First-principles data

According to r²SCAN+rVV10, wurtzite-type Al0.75Sc0.25N containing O at 6.25% of anion sites and charge-balancing cation vacancies at 2.08% of cation sites ((0001) thin film, in-plane biaxial strain -1%, one Al35Sc12N45O3 quasirandom supercell, homogeneous ferroelectric switching along the path through the planar h-BN-like configuration) (remark: this method missed its lab check; real films switch at far lower fields) has an intrinsic coercive field for forward switching, from the steepest slope of the energy path of 32.1 MV/cm and an Ec,int from the path's maximum slope, backward direction of 30.8 MV/cm. According to LDA, polar orthorhombic (Pca21) HfO2 with Ce on 12.5% of the cation sites ((111) film at +2% biaxial strain, one quasi-random Hf28Ce4O64 cell, uniform polarization reversal through the tetragonal structure) (remark: the same calculation in r2SCAN+rVV10 missed its lab check; real films switch at far lower fields) has an intrinsic coercive field for forward switching, from the steepest slope of the energy path of 11.5 MV/cm and an Ec,int from the path's maximum slope, backward direction of 10.5 MV/cm. According to r²SCAN+rVV10, cation-codoped polar orthorhombic HfO2 containing La (6.25% of cation sites) and V (6.25% of cation sites) (fully relaxed at zero stress, one Hf28La2V2O64 special quasirandom structure, uniform switching path that exchanges the polar and spacer layers) (remark: this method missed its lab check; another path to the same state is lower; real films switch at far lower fields) has an intrinsic coercive field for forward switching, from the steepest slope of the energy path of 8.8 MV/cm and an Ec,int from the path's maximum slope, backward direction of 9.2 MV/cm. At the r²SCAN+rVV10 level, Sc-substituted wurtzite ZnO (cation-site fraction 12.5%) with compensating cation vacancies (cation-site fraction 6.25%) (zero pressure, single Zn39Sc6O48 SQS realization, uniform (no nucleation or domain walls) switching through the layered hexagonal structure) (remark: this method missed its lab check; real films switch at far lower fields) shows an intrinsic coercive field for forward switching, from the steepest slope of the energy path of 7.9 MV/cm and an Ec,int from the path's maximum slope, backward direction of 4.9 MV/cm. At the r²SCAN+rVV10 level, Sn-doped polar orthorhombic ZrO2 (Pca2₁) with Sn on 6.25% of cation sites (biaxially strained (0%) (001) film, single Zr30Sn2O64 SQS, coherent polarization reversal, O-crossing path through Pbcm (cation planes traversed)) (remark: this method missed its lab check; real films switch at far lower fields) shows an intrinsic coercive field for forward switching, from the steepest slope of the energy path of 13.5 MV/cm and an Ec,int from the path's maximum slope, backward direction of 13.5 MV/cm. According to r2SCAN, Ge-doped polar orthorhombic Hf0.75Zr0.25O2 (Pca2₁) with Ge on 3.12% of cation sites (fully relaxed, one Hf23Zr8GeO64 SQS, uniform switching through the tetragonal P4_2/nmc structure) (remark: the same calculation in r2SCAN+rVV10 missed its lab check; real films switch at far lower fields) has an intrinsic coercive field for forward switching, from the steepest slope of the energy path of 12.3 MV/cm and an Ec,int from the path's maximum slope, backward direction of 11.6 MV/cm. According to r²SCAN+rVV10, cation-codoped polar orthorhombic HfO2 containing Y (6.25% of cation sites) and W (3.12% of cation sites) (σ = 0, Hf29Y2WO64 SQS (one configuration), homogeneous P reversal through Pbcm, O anions traversing the metal planes) (remark: this method missed its lab check; real films switch at far lower fields) has an intrinsic coercive field for forward switching, from the steepest slope of the energy path of 17.8 MV/cm and an Ec,int from the path's maximum slope, backward direction of 17.7 MV/cm. According to r2SCAN, polar orthorhombic (Pca21) Hf0.5Zr0.5O2 with Al on 3.12% of the cation sites, Gd on 3.12% of the cation sites and compensating vacancies on 1.56% of the O sites (stress-free, one quasi-random Hf15Zr15AlGdO63 cell, uniform polarization reversal with oxygen crossing the cation planes, through Pbcm) (remark: the same calculation in r2SCAN+rVV10 missed its lab check; real films switch at far lower fields) has an intrinsic coercive field for forward switching, from the steepest slope of the energy path of 14.7 MV/cm and an Ec,int from the path's maximum slope, backward direction of 14.2 MV/cm. At the r²SCAN+rVV10 level, cation-codoped polar orthorhombic ZrO2 containing Y (12.5% of cation sites) and W (6.25% of cation sites) (fully relaxed, one Zr26Y4W2O64 SQS, uniform switching through the tetragonal P4_2/nmc structure) (remark: this method missed its lab check; the path passes a structure below both polar states; the tetragonal structure is distorted; real films switch at far lower fields) shows an intrinsic coercive field for forward switching, from the steepest slope of the energy path of 9.1 MV/cm and an Ec,int from the path's maximum slope, backward direction of 9.7 MV/cm. At the r2SCAN level, polar orthorhombic (Pca21) ZrO2 with Ce on 6.25% of the cation sites ((111) film at +1% biaxial strain, one quasi-random Zr30Ce2O64 cell, uniform polarization reversal with oxygen crossing the cation planes, through Pbcm) (remark: the same calculation in r2SCAN+rVV10 missed its lab check; real films switch at far lower fields) shows an intrinsic coercive field for forward switching, from the steepest slope of the energy path of 14.5 MV/cm and an Ec,int from the path's maximum slope, backward direction of 14.6 MV/cm. According to r2SCAN, HfO2:Gd (Pca2₁, 6.25% cation-site substitution, 1.56% of O sites vacant for charge balance) ((111)-oriented film at +3% epitaxial strain, biaxial, one Hf30Gd2O63 special quasirandom structure, uniform switching through the t-phase) (remark: the same calculation in r2SCAN+rVV10 missed its lab check; the tetragonal structure is no minimum here, so the path may pass by others; real films switch at far lower fields) has an intrinsic coercive field for forward switching, from the steepest slope of the energy path of 16.8 MV/cm and an Ec,int from the path's maximum slope, backward direction of 3.6 MV/cm. At the LDA level, polar orthorhombic (Pca21) Hf0.5Zr0.5O2 with N on 3.12% of the anion sites and compensating vacancies on 1.56% of the O sites (biaxially strained (0%) (001) film, single Hf16Zr16O61N2 SQS, coherent polarization reversal, O-crossing path through Pbcm (cation planes traversed)) (remark: the same calculation in r2SCAN+rVV10 missed its lab check; real films switch at far lower fields) shows an intrinsic coercive field for forward switching, from the steepest slope of the energy path of 19.4 MV/cm and an Ec,int from the path's maximum slope, backward direction of 19.3 MV/cm. According to r²SCAN+rVV10, Hf0.5Zr0.5O2:Mg (Pca2₁, 6.25% cation-site substitution, 3.12% of O sites vacant for charge balance) (biaxially strained (0%) (111) film, single Hf15Zr15Mg2O62 SQS, coherent polarization reversal, O-crossing path through Pbcm (cation planes traversed)) (remark: this method missed its lab check; real films switch at far lower fields) has an intrinsic coercive field for forward switching, from the steepest slope of the energy path of 19.5 MV/cm and an Ec,int from the path's maximum slope, backward direction of 15.5 MV/cm. At the LDA level, Hf0.25Zr0.75O2:Y (Pca2₁, 12.5% cation-site substitution, 3.12% of O sites vacant for charge balance) (fully relaxed, one Zr21Hf7Y4O62 SQS, uniform switching through the tetragonal P4_2/nmc structure) (remark: the same calculation in r2SCAN+rVV10 missed its lab check; a more distorted form of the stress-free polar phase is lower; real films switch at far lower fields) shows an intrinsic coercive field for forward switching, from the steepest slope of the energy path of 6.4 MV/cm and an Ec,int from the path's maximum slope, backward direction of 8.1 MV/cm. According to LDA, cation-codoped polar orthorhombic Hf0.5Zr0.5O2 containing Ba (6.25% of cation sites) and Nb (12.5% of cation sites) (σ = 0, Hf13Zr13Nb4Ba2O64 SQS (one configuration), homogeneous P reversal through Pbcm, O anions traversing the metal planes) (remark: the same calculation in r2SCAN+rVV10 missed its lab check; real films switch at far lower fields) has an intrinsic coercive field for forward switching, from the steepest slope of the energy path of 14.3 MV/cm and an Ec,int from the path's maximum slope, backward direction of 15.6 MV/cm. At the r²SCAN+rVV10 level, cation-codoped polar orthorhombic ZrO2 containing Ba (3.12% of cation sites) and Mo (3.12% of cation sites) (fully relaxed at zero stress, one Zr30BaMoO64 special quasirandom structure, uniform switching path that exchanges the polar and spacer layers) (remark: this method missed its lab check; real films switch at far lower fields) shows an intrinsic coercive field for forward switching, from the steepest slope of the energy path of 6.4 MV/cm and an Ec,int from the path's maximum slope, backward direction of 7.0 MV/cm.